First-principles data

r²SCAN+D3(BJ) predicts that the (101̄0) facet of wurtzite H₄NF (11.3-Å-thick slab) has an E_surf of 0.2 J m-2. SevenNet-l3i5 (machine-learned potential) predicts that the (110) facet of tetragonal AlCu (space group P4/mmm) (18.0-Å-thick slab) has an E_surf of 1.2 J m-2. PET-OMAD-S (machine-learned potential) gives the (110) surface of TaCo2Al (space group P4/mmm) (7.9 Å film) an E_surf of 2.5 J m-2. CHGNet 0.3.0 (machine-learned potential) predicts that the (110) facet of zinc-blende gallium monophosphide (13.5-Å-thick slab) has an E_surf of 0.4 J m-2. In experiments on it, the surface energy is 0.94 J/m² ((110) face, fracture energy, fracture experiments). PBEsol gives the (010) surface of monoclinic ZrO2 (space group P21/c) (7.8 Å film) an E_surf of 2.4 J m-2. In the lab, ZrO2 (monoclinic, P21/c) shows a mean surface energy of 3.4 J/m² (surface enthalpy, anhydrous surface, averaged over facets, calorimetry on nanoparticles). PBEsol predicts that the (100) facet of monoclinic Zr₅C₂N₃ (space group C2/m) (14.6-Å-thick slab) has an E_surf of 2.1 J m-2. PBEsol predicts that the (112̄0) facet of rhombohedral Al₂PAs (space group R3m) (15.8-Å-thick slab) has an E_surf of 0.9 J m-2. PET-OMAD-S (machine-learned potential) gives the (112̄0) facet of trigonal InGaAlAs₃ (space group P3m1) (8.2-Å-thick slab) an E_surf of 0.6 J m-2. LDA gives the (11-20) surface of NiZnGaBi (space group P3m1) (8.1 Å film) an E_surf of 0.9 J m-2. PBE predicts that the (010) facet of monoclinic PtNiGeSi (space group P2₁/m) (7.0-Å-thick slab) (remark: doubtful: it includes the strain energy of another functional's geometry) has an E_surf of 1.5 J m-2. rigid-ion Morse (force field) gives the (0001) surface of ilmenite NiTiO3 (space group R-3) (9.2 Å film) an E_surf of 1.7 J m-2. PET-OMat-S (machine-learned potential) predicts that the (010) facet of monoclinic TaVH (space group Cm) (6.4-Å-thick slab) has an E_surf of 2.3 J m-2.